[r2SCAN] SnPbAgSbTe4 [#47]: B0 = 48 GPa
[r2SCAN] MnHfSi [#62]: density ρ = 9.26 g cm⁻³, decomposition energy (negative if stable) = -89 meV per atom, cohesion energy = 5.48 eV/atom, density of states at the Fermi level = 0.24 per eV per atom
[r2SCAN] Pd5Fe2Hf [#139]: maximum local magnetic moment = 3.36 μ_B, magnetisation μ0M = 0.72 T, absolute spin polarisation at the Fermi level = 36 %, lowest energy among non-FM spin configurations, referenced to FM = 10 meV per magnetic atom
[r²SCAN+rVV10] ArSe2 [#3]: density ρ = 3.59 g cm⁻³, decomposition energy (negative if stable) = 11 meV per atom, cohesion energy = 1.83 eV/atom
[r2SCAN] Mg2AlNbO6 [R3]: atomic volume = 10.2 Å³/atom
[r2SCAN] AcAg3Sc2O6 [P63/mcm]: formation energy per atom = -2.38 eV/atom
[r²SCAN+DMFT at 600 K with a fixed double counting] Al2Co4TaSc [#123], double counting: fixed, bands: r2scan, kelvin: 600: spectral weight on magnetic ions normalised to the total at the poorer edge of the DMFT energy gap, assigned 0 if there is no gap or a broad band sets it = 0.00 %
[r2SCAN] K3BiO4 [P2/c], (10-1) surface: IP = 4.39 eV
[r2SCAN] Hf6GaPb [Fm-3m]: rigidity modulus = 54.1 GPa, modulus of elasticity = 140 GPa
[r²SCAN+U] MnCuNaGeO4 [#13]: maximum local magnetic moment = 4.16 μ_B, magnetisation μ0M = 0.00 T, lowest energy among non-FM spin configurations, referenced to FM = -38 meV per magnetic atom
[r2SCAN] Mn4CaC4 [#87], (100) face: E_vac − EF = 2.25 eV
[r²SCAN+rVV10] GeAs2S5 [#14]: density ρ = 3.21 g cm⁻³, decomposition energy (negative if stable) = 23 meV per atom, cohesion energy = 3.43 eV/atom
[the RPA on a reaction (on r²SCAN's orbitals, with some energies from r²SCAN)] MnCuSb [F-43m], reaction: uptake_N2 (remark: from its rivals): exothermicity of N2 uptake (RPA) = 0.51 eV per molecule
[r2SCAN] Co4Ni2Cu11 [R-3m]: calculated band-gap energy = 0.00 eV
[r2SCAN] Cr3Zn3C [Fd-3m]: B0 = 139 GPa
[r²SCAN+rVV10] YPSe3 [P21/c]: calculated lowest direct bandgap = 1.15 eV